Computed values

phosphosilicate glass with one P to eight Si (modelled as Si32P4O74), reaction Si-O + HCl → Si-Cl + H-O of one molecule with one Si-O bond, at one 1.63 Å bond picked as typical, with the attacked Si bonded to 4 O, and the leaving O to 2 Si at an angle of 156° to the bond
functional: rev-vdW-DF2 on r2SCAN+rVV10 geometries
remark: the same calculation in r2SCAN+rVV10 missed its lab check on reaction energies; the glass is a bond-switching model
product-state energy with the free molecule plus empty glass as the zero of energy (negative = more stable): 0.89 eV

aqueous cleavage of the Si-Si bond of SiH2(OH)-SiH2PH2 (a cluster model of phosphorus-doped silicon) by HF2⁻, 3 additional explicit water molecules, 1 M etchant, associative mechanism
functional: ωB97M-V/C-PCM//B3LYP-D4
remark: this method missed its lab check; in ωB97M-V/SMD it lies below a neighboring minimum, so is no barrier from that side
ΔG(separated reactants → TS3) at 25 °C with 3 H transfers in TS3: 45.6 kJ mol⁻¹

solution-phase reaction HF + [HfF5(OH)]²⁻ → H2O + [HfF6]²⁻ (solvent: water)
functional: ωB97M-V/SMD//B3LYP-D4 with 12 explicit outer waters plus a DLPNO-CCSD(T) correction found without them
remark: not checked against measurements, and ωB97M-V/SMD's mean absolute error on binding constants is 1.8 log units
log K value for the reaction at 25 °C: 6.9

ZnInGaO4 in R3m, antimony replacing gallium (Sb_Ga), modeled as ordered, q = +2 defects at 1E20/cm³, no phonon scattering by electrons or holes
functional: HSE06 (partly with r2SCAN force constants) + T-matrix and Boltzmann transport
remark: the same calculation in r2SCAN missed its lab check on dopants that give free carriers; the defect's scattering is probably a little low; the real, disordered material conducts heat much less well
average phonon-defect scattering rate at 0.5 THz: 0.012 ns⁻¹
average phonon-defect scattering rate at 1 THz: 0.18 ns⁻¹
average phonon-defect scattering rate at 1.5 THz: 0.98 ns⁻¹
average phonon-defect scattering rate at 2 THz: 3.3 ns⁻¹
average phonon-defect scattering rate at 3 THz: 31 ns⁻¹
average phonon-defect scattering rate at 4 THz: 48 ns⁻¹

amorphous SiO2 surface with an OH density of 4.1 nm⁻², reaction O-H* + Ru(tmm)(CO)3 → O-Ru(CO)3(tmm·H)* (Ru(tmm)(CO)3 = tricarbonyl(trimethylenemethane)ruthenium) at a full inhibitor layer of (tert-butyl)(dimethylamino)dimethylsilane (bound by SiMe2(tBu)(NMe2) + H* → SiC6H15* + C2H7N; 2.1 per nm²), less one molecule per cell,, A = 1.45 nm² per cell
functional: optB88-vdW//r2SCAN+rVV10
remark: not checked against measurements; one patch of a glass that a learned potential made; the slab has a lower form
ΔE_rxn (separated reactants → adsorbed products): -0.68 eV

clean monoclinic HfO2(-111) slab, surface Hf atom (bonded to 6 O, and to N of the adsorbate; 1.2 Å below the adsorbate-free surface's top heavy atom) beside reacted SiMe3(NHSiMe3) (split into C3H9Si (on O) and C3H10NSi (on Hf)), surface coverage 0.76 nm⁻²
functional: r2SCAN ΔSCF on r2SCAN+rVV10 geometries
remark: its lab check passed, but had no case like this; other products may be lower; less sure for a transition metal in a compound
hafnium 4f7/2 core-electron binding energy shift (ΔCEBE) from the same level in the substrate: -0.32 eV
Hf 4f7/2 CLS in the initial-state approximation, relative to the substrate peak: -0.34 eV
final-state component of the Hf 4f7/2 CLS (referenced to the substrate line): 0.02 eV

aqueous [Ni(H2PO4)(H2O)5]⁺ ion, octahedral, triplet, ligand bound by 1 phosphoryl O, protonated at phosphoryl O ×2; ligand, in any protonation state: phosphate
functional: B3LYP-D4/C-PCM with no outer waters
d(O–H) of the most positively charged hydrogen: 0.973 angstrom
zero-point energy: 429.5 kJ mol⁻¹
CN(Ni): 6

isolated neutral C–Sc diatomic system, lowest electronic state found, head-on collision, vs. center-of-mass energy
functional: scalar-relativistic ωB97M-V
remark: not checked against measurements
minimum internuclear distance at a collision energy of 1000 eV: 0.3238 angstrom
minimum internuclear distance at a collision energy of 3000 eV: 0.1955 angstrom